Compound & Case & Theory & Remark & Common logarithm of the elementary-step rate constant in s⁻¹ at 25 °C, referenced to the adsorbed state & Common logarithm of the elementary-step rate constant in s⁻¹ at 250 °C, referenced to the adsorbed state \\
\hline
Si(111) with a full layer of H, one on each top Si atom & etch step (*Si)GeH2Cl + HF(g) + H2O(g) → *SiH + GeH2ClF(g) + H2O(g) (HF breaking the last Ge-Si back bond, with H2O as the proton's relay), in-plane supercell area: 1.15 nm2 & transition-state theory on RPBE//r2SCAN+rVV10 & r2SCAN+rVV10 missed its lab check on barriers & -21.6 & -7.7 \\